Crystal & Symmetry & Theory & Color coordinate L* & Redness (a*) & Yellowness (b*) & Colour coordinate C* (CIELAB) \\
\hline
Ag$_2$Au$_8$Ga & C2/m, #12 & DFT-r2SCAN & 88 & 2 & 20 & 20 \\
Ni$_6$PtV$_2$ & C2/m, #12 & DFT-r2SCAN & 87 & 0.00 & 0.00 & 0.00 \\
YCo4In & F-43m & DFT-r2SCAN & 80 & -4 & 5 & 6 \\
AgGa$_5$Y$_6$ & Cmmm, #65 & DFT-r2SCAN & 81 & 1 & 1 & 1 \\
NbRu$_2$Y & Fm$\bar{3}$m, #225 & DFT-r2SCAN & 78 & -1 & 4 & 4 \\
ScTa2Al4 & I4/mmm & DFT-r2SCAN & 77 & -2 & 0.00 & 2 \\
Ge$_3$Mg$_3$Pt$_2$ & Cmcm, #63 & DFT-r2SCAN & 77 & 2 & 2 & 3 \\
IrRh$_5$ & Amm2, #38 & DFT-r2SCAN & 90 & 0.00 & 2 & 2 \\
Ag$_6$Ga$_4$Mg & P$\bar{6}$m2, #187 & DFT-r2SCAN & 84 & 4 & -2 & 4 \\
AlTi$_6$Zn & P4/mmm, #123 & DFT-r2SCAN & 79 & 0.00 & 3 & 3 \\
BaSrNi4Si2 & P-6m2 & DFT-r2SCAN & 74 & -1 & -1 & 1 \\
Mo$_5$N$_6$ & P6$_3$/mcm, #193 & DFT-r2SCAN & 74 & 3 & 8 & 9 \\